Calculated properties

Q: What does r2SCAN+rVV10 give for a Cl atom (in CH3AlCl; bonded to Al; accepting 3 H bonds from N) of the adsorbed product of the step N-H* + AlMe2Cl → N-AlMeCl* + CH4 on (0001)-oriented β-Si₃N₄ with surface concentrations of 6.0 × 10¹⁴ NH₂/cm² and 6.0 × 10¹⁴ NH/cm² (coverage 0.67 per nm²) (remark: the product may have lower forms)?
A: The bond length Cl-Al is 2.23 Å, the shortest hydrogen-bond length from H to its acceptor (accepted from N) is 2.30 Å and the height above the adsorbate-free surface's top heavy atom is 1.2 Å.

Task: estimate the r2SCAN+rVV10 result for a Cl atom (bonded to Al, and to Al of the surface) of intact adsorbed AlMe2Cl on clean α-Al₂O₃(0001) surface (coverage 0.73 per nm²).
Answer: bond length Cl-Al 2.46 Å, bond length Cl-Al (to the surface) 2.26 Å and height above the adsorbate-free surface's top heavy atom 2.5 Å

Task: estimate the r2SCAN+rVV10 result for a Cl atom (bonded to Al, and to Zn of the surface; accepting an H bond from O) of intact adsorbed AlMe2Cl on a-InGaZnO₄ (6.9 OH/nm²) (coverage 0.86 per nm²) (remark: one small patch, and a learned potential made the glass; the surface is metastable, as it has a lower form; a bond of the surface opens).
Answer: bond length Cl-Al 2.30 Å, bond length Cl-Zn (to the surface) 2.42 Å, hydrogen-bond length from H to its acceptor (accepted from O) 2.38 Å and height above the adsorbate-free surface's top heavy atom 0.8 Å

Q: What does r2SCAN+rVV10 give for a Cl atom (in CH3AlCl; bonded to Al) of reacted AlMe2Cl (split into CH3AlClF (with F from the slab, on F) and CH3 (on Si)) on F-terminated Si(100)-(2×1) (one F per dimer atom) (coverage 0.85 per nm²) (remark: other products may be lower)?
A: The bond length Cl-Al is 2.14 Å and the height above the adsorbate-free surface's top heavy atom is 0.1 Å.

Task: estimate the r2SCAN+rVV10 result for a Cl atom (bonded to Al) of gaseous chlorodimethylaluminium (AlMe2Cl) (isolated molecule).
Answer: bond length Cl-Al 2.11 Å

Task: estimate the r2SCAN+rVV10 result for a Cl atom (bonded to Al) of intact adsorbed AlCl3 on clean AlN(101̄0) slab (coverage 1.08 per nm²) (remark: at best metastable, as a reacted form is lower).
Answer: bond length Cl-Al 2.21 Å and height above the adsorbate-free surface's top heavy atom 2.4 Å

Q: What does r2SCAN+rVV10 give for a Cl atom (in AlCl; bonded to Al) of reacted AlCl3 (split into AlCl (on Mo) and 2 × Cl (on Mo)) on adsorbate-free Mo(110) (coverage 0.89 per nm²) (remark: other products may be lower)?
A: The bond length Cl-Al is 2.10 Å and the height above the adsorbate-free surface's top heavy atom is 4.1 Å.

Q: What does r2SCAN+rVV10 give for a Cl atom (bonded to Al, and to Si of the surface) of intact adsorbed AlMe2Cl on dried amorphous SiO2, with strained, exposed Si and 1.4 free OH per nm² (coverage 0.69 per nm²) (remark: one small patch, and a learned potential made the glass; the surface is metastable, as it has a lower form; at best metastable, as a reacted form is lower)?
A: The bond length Cl-Al is 2.34 Å, the bond length Cl-Si (to the surface) is 2.19 Å and the height above the adsorbate-free surface's top heavy atom is 0.5 Å.

Q: What does r2SCAN+rVV10 give for a Cl atom (bonded to Al and 2 Ru of the surface) of reacted AlCl3 (split into AlCl2 (on Ru) and Cl (on Al and Ru)) on clean RuAl(110) slab (coverage 1.00 per nm²) (remark: other products may be lower)?
A: The bond length Cl-Al (to the surface) is 2.42 Å, the shortest bond length Cl-Ru (to the surface) is 2.47 Å, the longest bond length Cl-Ru (to the surface) is 2.49 Å and the height above the adsorbate-free surface's top heavy atom is 1.9 Å.

Task: estimate the r2SCAN+rVV10 result for a Cl atom (bonded to Al; one of 3 alike) of gaseous aluminium trichloride (AlCl3) (isolated molecule).
Answer: bond length Cl-Al 2.07 Å

Q: What does r2SCAN+rVV10 give for a Cl atom (bonded to Al and 2 Ni of the surface) of reacted SiMeCl3 (split into CH3Cl2Si (on Ni) and Cl (on Al and Ni)) on clean NiAl(110) slab (coverage 1.08 per nm²) (remark: other products may be lower)?
A: The bond length Cl-Al (to the surface) is 2.32 Å, the shortest bond length Cl-Ni (to the surface) is 2.42 Å, the longest bond length Cl-Ni (to the surface) is 2.53 Å and the height above the adsorbate-free surface's top heavy atom is 1.7 Å.